DFT results

When La5CoSn [P4/mmm] is calculated with HSE06 hybrid DFT, the density of states within about 0.2 eV of the Fermi level is 0.758 states/eV per atom.

When MgTl₂Se₄ [#111] is calculated with DFT-LDA, the computed smallest direct gap is 0.204 eV.